DFT results

## CaGa3LaO7 in Cmm2, no. 35
HSE results
net magnetization: 0.0 Bohr magnetons per atom

## SrPd5 in P6/mmm, (11-20) surface
DFT-LDA results
surface energy per unit area: 1.7 J/m^2

## Ga11MgNb18 in C2, no. 5
r²SCAN results
heat of formation: -0.4 eV/atom

## In31N32Sn in Pm-3m, no. 221
r²SCAN results
crystal density: 8.45 g/cc
formation energy with respect to competing phases: 176 meV atom⁻¹
atomisation energy per atom: 3.53 eV/atom
DOS at E_F: 0.04 per eV per atom

## Al3Ba4Si5 in P-6m2, no. 187
r2SCAN+rVV10 results
heat of formation: -0.5 eV/atom

## Gd3O6Y in R-3, no. 148
HSE06, on the structure from r2SCAN results
electronic part of the relative permittivity (ε_el): 3.68

## Cd23Hg8OsTe32 in P222, no. 16
r2SCAN+rVV10 results
average volume per atom: 34 Å^3/atom

## LiAsSe2 in Cc
r²SCAN results
crystal density: 4.38 g/cc
formation energy with respect to competing phases: -17 meV atom⁻¹
atomisation energy per atom: 3.02 eV/atom